Q: What does HSE06-D3//r2SCAN+rVV10 give for SiH₂I₂ on α-cristobalite SiO₂(101) with 4.9 Si-CH₃/nm² (adsorbed as the whole molecule, 0.61 per square nanometre) (remark: not checked against measurements)?
A: The E_ads (negative for stable adsorption) is -0.56 eV.